Formula & Symmetry & Functional & Result \\
\hline
CdCo2Zn7O10 & P3m1 & PBE+U & unit cell dimension a 3.313 Å; c-axis length 26.93 Å \\
ordered Hf0.5Zr0.5O2 & I4_1/a & MACE-MPA-0+D3(BJ) (machine-learned potential) & relative energy vs. the Pmmn polymorph -0.48 meV per atom \\